Simulation summary

hexagonal tungstic oxide (P6/mmm, No. 191) / r2SCAN meta-GGA / density-of-states mass of conduction electrons 0.61 mₑ / electron effective density of states (Nc) at 300 K 1.2e+19 cm⁻³ / energy distance from the lowest conduction band to the next 0.08 eV / hole effective mass 2.0 mₑ / valence-band density-of-states effective mass 6.2 mₑ / effective density of states in the valence band at 300 K 3.9e+20 cm⁻³
Ag2ICl (I-42d, No. 122) / r²SCAN+rVV10 / density-of-states mass of conduction electrons 0.24 mₑ / electron effective density of states (Nc) at 300 K 3e+18 cm⁻³ / energy distance from the lowest conduction band to the next 2.67 eV / hole effective mass 1.5 mₑ / valence-band density-of-states effective mass 2.6 mₑ / effective density of states in the valence band at 300 K 1e+20 cm⁻³